First-principles data

Compound & Case & Functional & Remark & Result \\
\hline
Si(001)-(2×1):H surface (termination intact outside the sites involved) & band of the twist of SiH2 bonded to C and Ge (mixed with the rock of CH3 bonded to Si; one mode per cell) at the reacting site after the step SiH3CH3(g) → SiH2CH3* + H* (at the two atoms of one dimer (bare Ge and bare Ge)), simulation cell of 2.4 nm² & rev-vdW-DF2 & not checked against measurements; the product may have lower forms & infrared intensity (per cell, field normal to the surface) 0.0 km/mol \\
α-cristobalite SiO2(101) with 4.9 single silanols per nm² & band of the O-H stretch of OH bonded to Si (2 modes per cell) at the reacting site before the step Hf-O-H* + ZrCl4 → Hf-O-ZrCl3* + HCl (earlier: HfCl4 binds at O-H and loses Cl as HCl, then H2O replaces the grafted group's Cl with OH, releasing HCl (three times)), 1.6 nm² cell & PBEsol & not checked against measurements & infrared intensity (per cell, field normal to the surface) 7.1 km/mol \\
hydroxylated (-111) surface of monoclinic HfO2 with 2.3 terminal OH/nm² and 2.3 bridging OH/nm² & band of the antisymmetric Hf-O stretch of O bonded to three Hf (mixed with the antisymmetric Hf-O stretch of O bonded to two Hf; skeletal bend at Hf bonded to seven O; one mode per cell) at the reacting site before the step (O)2HfCl2* + H2O → (O)2HfCl(OH)* + HCl (earlier: HfCl4 binds at O-H and loses Cl as HCl, then the grafted group loses Cl as HCl to another O-H), simulation cell of 1.3 nm² & rev-vdW-DF2 & not checked against measurements; less sure, as it couples to atoms that were held & infrared intensity (per cell, field normal to the surface) 19 km/mol \\
β-Si3N4(0001) with surface densities of 6.0 nm⁻² for NH2 and 6.0 nm⁻² for NH & band of the symmetric C-H stretch of CH3 bonded to C (mixed with the symmetric C-H stretch of CH2 bonded to two C; one mode per cell) at the reacting site after the step N-H* + Si(nPr)Cl3 → N-Si(nPr)Cl2* + HCl, simulation cell of 1.5 nm² & r²SCAN+rVV10 & not checked against measurements; the product may have lower forms & infrared intensity (per cell, field normal to the surface) 8.1 km/mol \\
H:Si0.5Ge0.5(100)-2×1 with both atoms of every dimer singly H-terminated & band of the symmetric Hf-N stretch of N bonded to two C and Hf (mixed with the rock of CH3 bonded to N; one mode per cell) at the reacting site after the step Si-H* + Hf(NMe2)4 → Si-Hf(NMe2)3* + HNMe2, simulation cell of 1.2 nm² & PBEsol & not checked against measurements; one random arrangement of the alloy; the product may have lower forms; rough, from few k-points & infrared intensity (per cell, summed over both in-plane directions) 0.6 km/mol \\
Pt(111), with a quarter layer of O in fcc hollows (2×2) & band of the symmetric Pt-O stretch of O bonded to three Pt (4 modes per cell), simulation cell of 1.1 nm² & r²SCAN+rVV10 & not checked against measurements & infrared intensity (per cell, field normal to the surface) 11 km/mol \\
hydroxylated w-ZnO(10-10) with terminal OH, bridging OH and H2O coverages of 3.0, 3.0 and 3.0 nm⁻² respectively & band of the torsion of OH2 bonded to Zn (mixed with the bend of OH bonded to Zn; 4 modes per cell), simulation cell of 1.3 nm² & PBEsol & not checked against measurements; rough, from few k-points & infrared intensity (per cell, summed over both in-plane directions) 5.4 km/mol \\
otherwise H-covered Ge(110) & band of the Ge-H stretch of GeH bonded to three Ge (2 modes per cell) at the reacting site after the step SiH4(g) → SiH3* + H* (at two bonded surface atoms (bare Ge and bare Ge)), 1.4 nm² cell & PBEsol & not checked against measurements; the product may have lower forms & infrared intensity (per cell, field normal to the surface) 21 km/mol \\
hydroxylated α-Al2O3(0001), with 15.3 bridging OH per nm² & band of the rock of SiH3 bonded to O (the lower in wavenumber of 2 such; one mode per cell) at the reacting site after the step O-H* + SiH3(NSi2H6) → O-SiH3* + disilazane, 1.4 nm² cell & r²SCAN+rVV10 & not checked against measurements; the product may have lower forms & infrared intensity (per cell, field normal to the surface) 0.0 km/mol \\
AlN(10-10) passivated with one NH2 group on every outermost Al and one H atom on every outermost N & band of the bend of NH bonded to Al and Hf (the higher in wavenumber of 2 such; one mode per cell) at the reacting site after the step N-H* + HfCl4 → N-HfCl3* + HCl, simulation cell of 0.9 nm² & HSE06-D3(BJ) & not checked against measurements; the product may have lower forms & infrared intensity (per cell, field normal to the surface) 78 km/mol \\
(111)-oriented bixbyite In2O3 with a hydroxylated surface (bridging OH: 3.4 nm⁻²) & band of the umbrella of CH3 bonded to Si (3 modes per cell) at the reacting site after the step O-H* + SiMe3(NMe2) → O-SiMe3* + HNMe2, simulation cell of 1.8 nm² & r²SCAN+rVV10 & not checked against measurements; noisy force constants; the product may have lower forms & infrared intensity (per cell, field normal to the surface) 18 km/mol \\